First-principles data

CaCN₂ (calcium carbodiimide) (space group R3̄m) by r²SCAN+rVV10 → modulus of elasticity in shear 16 GPa, modulus of elasticity 45 GPa
ZrNiGe₂ (space group Pbam), (111) face, NSP calculation by r2SCAN → surface energy per unit area 1.51 J/m^2
La₂Zn₂O₅ (space group Pnma), (001) face by r2SCAN → surface energy per unit area 0.97 J/m^2
BaNi₂Zn (space group Pmma) by RPA on RPBE's orbitals, for r²SCAN's lowest face → surface energy in the random phase approximation 0.43 J/m^2
PbCuF₆ (space group P1̄), (010) face by r²SCAN+U+rVV10 (remark: may be polar) → surface energy per unit area 0.92 J/m^2
La₃AlO₆ (space group Cmc2₁) by r²SCAN+rVV10 → atomic volume 15.4 A^3/atom
alpha-Y₂TiO₅ by PBEsol → formation energy per atom -3.53 eV atom⁻¹
ScAlCO (space group P6₃mc) by r²SCAN+rVV10 → calculated density 3.59 g/cm³, energy relative to competing phases -37 meV/atom, atomization energy per atom 6.59 eV atom⁻¹
Y3Rh2Cd3 (space group P-62m) by r2SCAN → calculated E_gap 0.00 eV
Zn₂AlO₂N (space group Cmc2₁), (100) face by r2SCAN → ionization potential (IP) 5.79 eV
SiAs (silicon monoarsenide) (space group P6₃/mmc) by r²SCAN+rVV10 → calculated density 3.73 g/cm³, energy relative to competing phases 15 meV/atom, atomization energy per atom 4.04 eV atom⁻¹; vs experimental value: SiAs (C2/m): density = 3.76 g/cm³
ZrGeSi (space group Cmcm), (010) face, sites: 1 by RPA, on RPBE's structures → chlorine adsorption energy in the random phase approximation -0.41 eV